Compound, Symmetry, Method, Computed photodiode E_g [eV]
ordered Cs0.75K0.25S, "Immm, no. 71", "HSE06, with r2SCAN's spin-orbit correction", 2.42